Calculated properties

Hf2Ni2Pd (space group I4/mmm) was studied in r2SCAN meta-GGA, where its shear modulus equals 56 GPa and its Young's modulus equals 151 GPa.